First-principles data

compound	space group	case	method	remark	ionization energy [eV]	experimental value
monoclinic LiBO2(010) surface	-	d_slab = 6.6 Å	HSE06@PBE	-	7.72	-
θ-Al2O3(001) surface	C2/m, no. 12	d_slab = 10.9 Å	AM05	-	6.54	-
Pd3P2S8	P-3m1, no. 164	ultrathin sheet, 2 monolayers	r2SCAN	-	6.56	-
Y4CdAs4S(11-20) surface	R3m, no. 160	d_slab = 6.8 Å	PBE	-	4.14	-
YNbO4(001) surface	P2/c, no. 13	d_slab = 10.5 Å	LDA	-	7.36	-
InAlS3	Cm, no. 8	ultrathin sheet, 3 monolayers	PBEsol+D3(BJ)	doubtful	6.49	-
MoO3-II	P21/m, no. 11	ultrathin sheet, 1L	PBE0@PBE	-	9.96	MoO3 (Pnma): ionisation energy = 9.5 eV
PbSnO2	P4mm	sheet, 2 layers	HSE06@PBE	doubtful	3.68	-
Ga2S2Se(100) surface	Imm2, no. 44	d_slab = 5.6 Å	PBEsol+D3(BJ)	-	5.94	-
cotunnite (PbCl2)	Pnma, no. 62	(100) slab, d_slab = 7.5 Å	WC	-	5.42	-
HfSn3S8	-	ultrathin sheet	PBEsol	-	6.74	-
wurtzite CdTe	P63mc	(11-20) surface, 9.4 Å film	PBE+D3(BJ)	-	5.42	CdTe (F-43m): ionisation energy = 5.7 eV